Simulation summary

PbHfBr6 (P-31c, #163) by HSE06 hybrid DFT → theoretical E_gap 3.06 eV
K2CN2 (C2/m, #12) by r2SCAN meta-GGA → density 2.19 g cm⁻³, formation energy ΔEcp relative to the most competing phases -161 meV per atom, E_coh per atom 4.38 eV atom⁻¹
cubic Na3PSe4 (I-43m, #217) by r2SCAN meta-GGA → magnetization M 0.00 μ_B/atom
GdNiAs (F-43m, #216) by r2SCAN meta-GGA → density 8.46 g cm⁻³, formation energy ΔEcp relative to the most competing phases 178 meV per atom, E_coh per atom 4.83 eV atom⁻¹